Computed values

α-cristobalite SiO2 (101) with silanol number αOH = 4.9 nm⁻² (single silanols), C atom (in C13H17HfO4; bonded to H, 2 C and Hf; C-C 1.48 to 1.54 Å, C-Hf 2.29 Å) of the adsorbed product of the step O-Hf(MeCp)2(OMe)* + O3 → O-Hf(MeCp)(OMe)(MeCpO3)* (earlier: Hf(MeCp)2Me(OMe) binds at O-H and loses Me as CH4), adsorbate coverage of 0.61 per nm² by HSE06 ΔSCF on r²SCAN+rVV10 geometries (remark: not checked against measurements; the product may have lower forms) => core-level C 1s binding-energy shift (relative to C bonded to H, 2 C and Hf in gaseous Hf(MeCp)2Me(OMe), a mean over 4 such atoms) -0.55 eV